Formula & Space group & Functional & Formation energy per atom [eV/atom] & observed \\
\hline
Ag2MgI4 & I-42m & DFT-r2SCAN & -0.69 & - \\
rhombohedral BiCa$_2$I & R$\bar{3}$m & r2SCAN+rVV10 & -1.36 & - \\
rhombohedral Ba$_2$SbBr & R$\bar{3}$m & r2SCAN+rVV10 & -1.79 & - \\
hexagonal Mn$_5$Si$_3$ & P6$_3$/mcm & DFT-r2SCAN & -0.38 & formation enthalpy = -230.1 kJ/mol \\
Cs2ZrCl6 & Fm-3m & r2SCAN+rVV10 & -2.40 & formation enthalpy = -1992 kJ/mol (298 K) \\
vacancy-ordered double perovskite cesium hexabromozirconate & Fm$\bar{3}$m & r2SCAN+rVV10 & -1.93 & formation enthalpy = -1665 kJ/mol (298 K) \\
rhombohedral InYSe$_2$ & R$\bar{3}$m & r2SCAN+rVV10 & -1.50 & - \\
rhombohedral InLuSe$_2$ & R$\bar{3}$m & r2SCAN+rVV10 & -1.44 & - \\
tetragonal Sn$_2$Ag$_2$Sr & I4/mmm & DFT-r2SCAN & -0.38 & - \\
vacancy-ordered double perovskite cesium hexabromohafnate & Fm$\bar{3}$m & r2SCAN+rVV10 & -1.93 & formation enthalpy = -1793 kJ/mol, or -2.065 eV/atom (298 K) \\
monoclinic In$_2$AgSe$_3$I & Cm & r2SCAN+rVV10 & -0.56 & - \\
BeIn2S4 & I-42m & DFT-r2SCAN & -0.88 & - \\